DFT results

compound & symmetry & system & method & remark & equilibrium E$_a$ for W-vacancy-assisted diffusion from the ground-state site, W-rich [eV] & equilibrium activation energy Q for diffusion via W vacancies in the C-rich limit, measured from its lowest-energy site [eV] \\
\hline
W$_2$C (ditungsten carbide) & P$\bar{3}$1m & lithium impurity atoms dissolved, rich limits from the elemental reference phases or the onset of spontaneous vacancy formation, neglecting secondary compound phases & optB86b-vdW on r2SCAN geometries & the same calculation in r2SCAN missed its lab check & 4.61 & 4.53 \\